When a substitutional As impurity at the Si site (AsSi) in fluorite-type NiSi$_{2}$ is calculated with DFT (r2SCAN) (remark: not checked against measurements), the isotropic principal value of the elastic dipole (positive if it expands the crystal) is 5.9 eV.

When Nb in an interstitial position (Nb$_{i}$) in c-Si (in its lowest form at each charge) is calculated with DD-r²SCAN (remark: the spin is unsure), the isotropic principal value of the elastic dipole (positive if it expands the crystal) (charge +1, Fermi level at the valence band top) is 6.2 eV.

When Mo on Ti's site in rock-salt TiN (Fm-3m) is calculated with DFT-PBEsol (remark: not checked against measurements), the isotropic principal value of the elastic dipole (positive if it expands the crystal) is 1.9 eV.

When a substitutional W impurity (WC) in diamond (C) (in its lowest form at each charge) is calculated with DFT (r2SCAN), the isotropic principal value of the elastic dipole (positive if it expands the crystal) (charge 0) is 43.5 eV.

We ran RPBE on a Ni vacancy (VNi) in β-NiAl (remark: not checked against measurements) and found that its isotropic principal value of the elastic dipole (positive if it expands the crystal) is -3.3 eV.

When a substitutional Ir impurity (IrCu) in Cu (Fm$\bar{3}$m) is calculated with DFT-PBEsol (remark: this method missed its lab check), the isotropic principal value of the elastic dipole (positive if it expands the crystal) is 3.9 eV.

We ran RPBE on Sc on Co's site in Co (Fm-3m) (remark: this method missed its lab check) and found that its isotropic principal value of the elastic dipole (positive if it expands the crystal) is 9.9 eV.

We ran DFT-PBEsol on a substitutional Co impurity (CoNb) in Nb (Im$\bar{3}$m) (remark: this method missed its lab check) and found that its isotropic principal value of the elastic dipole (positive if it expands the crystal) is -9.2 eV.

We ran DFT (r2SCAN) on F in an interstitial position (F$_{i}$) in MgO (Fm$\bar{3}$m) (in the lowest form on its migration path) (remark: not checked against measurements) and found that its isotropic principal value of the elastic dipole (positive if it expands the crystal) (charge -1, Fermi level at the valence band top) is 20.0 eV.

When a substitutional In impurity at the Co site (InCo) in fluorite-type CoSi$_{2}$ is calculated with RPBE (remark: not checked against measurements), the isotropic principal value of the elastic dipole (positive if it expands the crystal) is 21.5 eV.

When the vacancy neighboring a substitutional Ru impurity (VTa–RuTa) in Ta (Im$\bar{3}$m) (in the lowest form on its migration path) is calculated with DFT-PBEsol (remark: this method missed its lab check), the isotropic principal value of the elastic dipole (positive if it expands the crystal) is -16.8 eV.

When a substitutional Ge impurity at the Si site (GeSi) in zinc-blende SiC (in its lowest form at each charge) is calculated with DD-r²SCAN (remark: not checked against measurements), the isotropic principal value of the elastic dipole (positive if it expands the crystal) (charge 0) is 4.3 eV.

When a substitutional Pt impurity (PtAu) in face-centered cubic Au is calculated with DFT-PBEsol (remark: this method missed its lab check), the isotropic principal value of the elastic dipole (positive if it expands the crystal) is -2.5 eV.

We ran DFT-PBEsol on F in an interstitial position (F$_{i}$) in fcc Ni (in the lowest form on its migration path) (remark: the same calculation in RPBE missed its lab check) and found that its isotropic principal value of the elastic dipole (positive if it expands the crystal) is 20.4 eV.

When a substitutional Mn impurity at the Zr site (MnZr) in cubic ZrN is calculated with DFT-PBEsol (remark: not checked against measurements), the isotropic principal value of the elastic dipole (positive if it expands the crystal) is -4.0 eV.

We ran RPBE on Sc on W's site in W (Im-3m) (remark: the same calculation in PBEsol missed its lab check) and found that its isotropic principal value of the elastic dipole (positive if it expands the crystal) is 4.8 eV.

When a substitutional S impurity at the Si site (SSi) in zinc-blende Si$_{0.5}$Ge$_{0.5}$ (an ordered alloy, in its lowest form at each charge) is calculated with DFT (r2SCAN) (remark: not checked against measurements), the isotropic principal value of the elastic dipole (positive if it expands the crystal) (charge 0) is 2.5 eV.

We ran DFT (r2SCAN) on a substitutional Ge impurity (GeAl) in fcc Al (remark: the same calculation in PBEsol missed its lab check) and found that its isotropic principal value of the elastic dipole (positive if it expands the crystal) is 1.0 eV.

We ran hybrid DFT (HSE06) on Mn in an interstitial position (Mn$_{i}$) in diamond-cubic Ge (Fd$\bar{3}$m) (in its lowest form at each charge) and found that its isotropic principal value of the elastic dipole (positive if it expands the crystal) (charge +2, Fermi level at the valence band top) is 7.6 eV.

We ran DFT (r2SCAN) on a substitutional Al impurity at the Zn site (AlZn) in zinc-blende ZnS (in its lowest form at each charge) (remark: not checked against measurements) and found that its isotropic principal value of the elastic dipole (positive if it expands the crystal) (charge +1, Fermi level at the valence band top) is 1.5 eV.

We ran DFT (r2SCAN) on a substitutional Zn impurity at the Sc site (ZnSc) in L12 Al$_{3}$Sc (remark: not checked against measurements) and found that its isotropic principal value of the elastic dipole (positive if it expands the crystal) is -0.7 eV.

When a substitutional Ir impurity at the Ti site (IrTi) in rock-salt TiC (Fm$\bar{3}$m) is calculated with DFT-PBEsol (remark: not checked against measurements), the isotropic principal value of the elastic dipole (positive if it expands the crystal) is -0.7 eV.

When a substitutional Li impurity at the Ru site (LiRu) in CsCl-type RuAl is calculated with DFT (r2SCAN) (remark: not checked against measurements), the isotropic principal value of the elastic dipole (positive if it expands the crystal) is 2.3 eV.

We ran DFT (r2SCAN) on Au on Ir's site in fcc Ir (Fm-3m) (remark: the same calculation in PBEsol missed its lab check) and found that its isotropic principal value of the elastic dipole (positive if it expands the crystal) is 6.9 eV.